Simulation summary

| Formula | Symmetry | System | Method | Remark | Result | observed |
|---|---|---|---|---|---|---|
| layered hexagonal (held flat) Al0.75Sc0.25N with B on 8.33% of the cation sites | - | clamped to the wurtzite phase's (0001) plane at 0% biaxial strain, one quasi-random Al32Sc12B4N48 cell | DFT-LDA | not checked against measurements | a-axis length 3.186 Å; lattice parameter c 4.476 Å | - |
| polar orthorhombic ZrO2 (space group Pca2_1) with 3.12% of the cations replaced by La and 3.12% by Nb | - | stress-free, Zr30LaNbO64 SQS supercell, one configuration | GGA-PBEsol | not checked against measurements | a-axis length 5.269 Å; cell length b 5.067 Å; lattice parameter c 5.087 Å | - |
| hcp Zn | #194 | - | r²SCAN | - | unit cell dimension a 2.6079 Å; c 4.9065 Å | a = 2.66, c = 4.937 Å (hcp) |
| TiO2 in the anatase structure | - | (001) film clamped to the lattice of CaRuO3, space group I41/amd, the ideal anatase cell's axes a ≤ b | r²SCAN+rVV10 | not checked against measurements | unit-cell dimension a 3.816 Å; unit-cell dimension b 3.816 Å; c 9.382 Å; Vf.u. 34.16 Å³ | - |
| AlN in the flat-layer P6_3/mmc-type hexagonal structure (planarity imposed), 8.33% of cation sites occupied by In | - | in-plane lattice fixed to that of wurtzite (0001) at -1% biaxial strain, one Al44In4N48 special quasirandom structure | r²SCAN | not checked against measurements | a-axis length 3.111 Å; lattice parameter c 4.616 Å | - |
| polar Pca2₁ phase of HfO2 with 12.5 cat.% Al and compensating vacancies on 3.12% of O sites | - | (001) film, -2% epitaxial strain, one Hf28Al4O62 SQS supercell | GGA-PBEsol | not checked against measurements; a more distorted form of the stress-free polar phase is lower | a-axis length 5.139 Å; cell length b 4.877 Å; lattice parameter c 5.082 Å | - |
| Ce-alloyed polar Pca2₁ HfO2 with Ce on 18.8% of cation sites | - | stress-free, Hf26Ce6O64 SQS supercell, one configuration | r²SCAN+rVV10 | - | a-axis length 5.288 Å; cell length b 5.109 Å; lattice parameter c 5.132 Å | - |
| anatase TiO2 co-doped with 1 Ga substituting for Ti and 1 interstitial H per 8 formula units | - | most favorable arrangement found, P1 symmetry, no external stress, a ≤ b in the ideal anatase frame | r²SCAN+rVV10 | not checked against measurements | unit-cell dimension a 3.767 Å; unit-cell dimension b 3.775 Å; c 9.583 Å; Vf.u. 34.06 Å³; max(abs(α − 90°), abs(β − 90°), abs(γ − 90°)) 0.3 degrees | - |
| zinc blende Al0.67Sc0.33N doped with 2.08% Gd on the cation sites | - | stress-free, Al31Sc16GdN48 SQS supercell, one configuration | r²SCAN | not checked against measurements | a-axis length 4.557 Å | - |
| polar orthorhombic (Pca21) ZrO2 with Al on 12.5% of the cation sites, Ti on 6.25% of the cation sites and compensating vacancies on 3.12% of the O sites | - | stress-free, one quasi-random Zr26Al4Ti2O62 cell | r²SCAN | not checked against measurements | a-axis length 5.280 Å; cell length b 5.002 Å; lattice parameter c 5.090 Å | - |
| wurtzite AlN with Ga on 12.5% of the cation sites and La on 12.5% of the cation sites | - | stress-free, one quasi-random Al36Ga6La6N48 cell | r²SCAN+rVV10 | not checked against measurements | a-axis length 3.217 Å; lattice parameter c 5.162 Å | - |
| polar orthorhombic HfO2 (space group Pca2_1) with 3.12% of the cations replaced by In and 3.12% by Nb | - | stress-free, Hf30InNbO64 SQS supercell, one configuration | r²SCAN+rVV10 | not checked against measurements | a-axis length 5.232 Å; cell length b 5.017 Å; lattice parameter c 5.045 Å | - |